Simulation summary

[r2SCAN+rVV10] Sn3Te2Se (space group Pnma): lattice contribution to the thermal conductivity at 300 K, maximized over direction (Boltzmann equation, r2SCAN functional) = 1.45 W m-1 K-1